formula; symmetry; case; method; mean atomic volume [Å³/atom]
GaAlY6Se4; C2/m; +1.5% biaxial strain in the (001) plane; LDA; 23
RhRuHf2; P4/mmm; -; r2SCAN; 17